DFT results

Compound & System & Theory & Remark & Defect charge stable across the Si bandgap [e] \\
\hline
interstitial O near the interface of nitrided SiO2 on Si(110) & 9.4 Å into the Si from interface 2, bonded to 2 Si at charge 0 & TASK & one site in one model; shallow levels aren't counted & 0.00 \\
H-decorated N vacancy close to the interface of Si₂N₂O on Si(001) & 0.2 angstroms inside the silicon from interface 1 & r2SCAN & one site in one model; shallow levels aren't counted; the defect moves or rebonds away from this site; includes a wider rearrangement of the stack & 0.00 \\